orthorhombic Si$_3$BP$_5$ [P222] by r2SCAN+rVV10 => density 2.74 g/cm³, energy above competing phases 82 meV/atom, cohesive energy 4.44 eV/atom, states at Fermi level 0.03 per eV per atom